Calculated properties

With hybrid DFT (HSE06), we obtain for a (110)-oriented tetragonal Co4WTi5 surface (space group P4/mmm) (8.5-Å-thick slab) (remark: doubtful: it includes the strain energy of another functional's geometry) a surface energy of 2.09 J/m².
With DFT (LDA), we obtain for a (110)-oriented tetragonal AgNiMg2 surface (space group P4/mmm) (6.5-Å-thick slab) (remark: doubtful: it includes the strain energy of another functional's geometry) a surface energy of 1.23 J/m².
With MACE-MPA-0 (machine-learned potential), we obtain for a (11-20)-oriented hexagonal AlPtMn surface (space group P63/mmc) (8.6-Å-thick slab) a surface energy of 1.48 J/m².
With HISS, we obtain for a (110)-oriented cubic PtSnGe surface (space group F-43m) (4.4-Å-thick slab) (remark: doubtful: it includes the strain energy of another functional's geometry) a surface energy of 0.84 J/m².
With DFT (r2SCAN), we obtain for a (11-20)-oriented rhombohedral Ni3PdCo surface (space group R3m) (6.3-Å-thick slab) a surface energy of 2.05 J/m².
With DFT (r2SCAN), we obtain for a (11-20)-oriented trigonal WAl2O6 surface (space group P-31m) (4.8-Å-thick slab) a surface energy of 1.37 J/m².
Calculations on a (100)-oriented tetragonal SnAuCu surface (space group I4/mmm) (8.2-Å-thick slab) with DFT (LDA) yield a surface energy of 1.33 J/m².
With hybrid DFT (HSE06), we obtain for a (10-11)-oriented rhombohedral Al4CuNi2 surface (space group R-3m) (10.4-Å-thick slab) (remark: doubtful: it includes the strain energy of another functional's geometry) a surface energy of 1.91 J/m².
Calculations on the (100) surface of USbSe (space group P4/nmm) (8.2 Å film) with DFT (r2SCAN) yield a surface energy of 0.80 J/m².
With PET-MAD-S 1.6+D3(BJ) (machine-learned potential), we obtain for a (100)-oriented tetragonal Hg4MgSe5 surface (space group I-4m2) (6.5-Å-thick slab) a surface energy of 0.41 J/m².
Calculations on a (10-11)-oriented rhombohedral Ni2Se3 surface (space group R-3c) (10.0-Å-thick slab) with PET-OMat-S (machine-learned potential) yield a surface energy of 0.53 J/m².
With rev-vdW-DF2, we obtain for a (11-20)-oriented trigonal ZrHfSbAs surface (space group P-3m1) (3.9-Å-thick slab) (remark: doubtful: it includes the strain energy of another functional's geometry) a surface energy of 1.19 J/m².
With hybrid DFT (HSE06), we obtain for a (010)-oriented monoclinic VHfO4 surface (space group P21/c) (7.7-Å-thick slab) (remark: doubtful: it includes the strain energy of another functional's geometry) a surface energy of 0.92 J/m².
Calculations on the (001) surface plane of orthorhombic Ag2S (silver sulphide) (space group P212121) (10.6-Å-thick slab) with SOGGA (remark: doubtful: it includes the strain energy of another functional's geometry) yield a surface energy of 0.49 J/m².
Calculations on the (11-20) surface of Pt7Ni2 (space group P-31m) (4.7 Å film) with DFT-PBEsol yield a surface energy of 2.12 J/m².
With DFT-PBEsol, we obtain for a (101)-oriented tetragonal Pd4PtFe5 surface (space group P4/mmm) (10.6-Å-thick slab) a surface energy of 2.26 J/m².